Simulation summary

CaNaO8ReW (space group I-4, #82) / an optimally tuned hybrid (PBE-based, with a spin-orbit correction) / calculated Eg,dir − Eg,fund (OT hybrid functional): 0.05 eV
LaAlO3 (space group I4/mcm) / an optimally tuned hybrid (PBE-based, with a spin-orbit correction) / calculated Eg,dir − Eg,fund (OT hybrid functional): 0.06 eV
AlBr3Cl6Hg4Tl2 (space group P1, #1) / an optimally tuned hybrid (PBE-based, with a spin-orbit correction) / calculated Eg,dir − Eg,fund (OT hybrid functional): 0.10 eV
AZTS (space group I-4, #82) / an optimally tuned hybrid (PBE-based, with a spin-orbit correction) / calculated Eg,dir − Eg,fund (OT hybrid functional): 0.00 eV
YCu2ScO4 (space group R-3m) / an optimally tuned hybrid (PBE-based, with a spin-orbit correction) / calculated Eg,dir − Eg,fund (OT hybrid functional): 0.07 eV
RuMo2Se4 (space group P-1) / an optimally tuned hybrid (PBE-based, with a spin-orbit correction) / calculated Eg,dir − Eg,fund (OT hybrid functional): 0.00 eV
CuMg2AlS4 (space group Pmn21) / an optimally tuned hybrid (PBE-based, with a spin-orbit correction) / calculated Eg,dir − Eg,fund (OT hybrid functional): 0.00 eV
AlC4NSi4 (space group R3m, #160) / an optimally tuned hybrid (PBE-based) / calculated Eg,dir − Eg,fund (OT hybrid functional): 1.35 eV / tuned SR EXX fraction: 27.9 % / mean-square spread of the Wannier orbital chosen for optimal tuning: 1.89 Å²
β-mercury diiodate / an optimally tuned hybrid (PBE-based, with a spin-orbit correction) / calculated Eg,dir − Eg,fund (OT hybrid functional): 0.08 eV
PdSSe (space group P2_12_12_1, #19) / an optimally tuned hybrid (PBE-based, with a spin-orbit correction) / calculated Eg,dir − Eg,fund (OT hybrid functional): 0.74 eV
ordered ZnSe0.25S0.75 (space group P-43m, #215) / an optimally tuned hybrid (PBE-based, with a spin-orbit correction) / calculated Eg,dir − Eg,fund (OT hybrid functional): 0.00 eV
ordered Cd0.25Zn0.75CN2 (space group C2, #5) / an optimally tuned hybrid (PBE-based, with a spin-orbit correction) / calculated Eg,dir − Eg,fund (OT hybrid functional): 0.50 eV
BN (space group P63/mmc) / an optimally tuned hybrid (PBE-based) / calculated Eg,dir − Eg,fund (OT hybrid functional): 0.02 eV / tuned SR EXX fraction: 31.4 % / mean-square spread of the Wannier orbital chosen for optimal tuning: 1.33 Å²
O6SZn7 (space group P6_3, #173) / an optimally tuned hybrid (PBE-based, with a spin-orbit correction) / calculated Eg,dir − Eg,fund (OT hybrid functional): 0.00 eV
B3NO9Si3 (space group R32, #155) / an optimally tuned hybrid (PBE-based) / calculated Eg,dir − Eg,fund (OT hybrid functional): 0.00 eV / tuned SR EXX fraction: 34.8 % / mean-square spread of the Wannier orbital chosen for optimal tuning: 1.38 Å²
AlIrSi (space group Aea2, #41) / an optimally tuned hybrid (PBE-based, with a spin-orbit correction) / calculated Eg,dir − Eg,fund (OT hybrid functional): 0.09 eV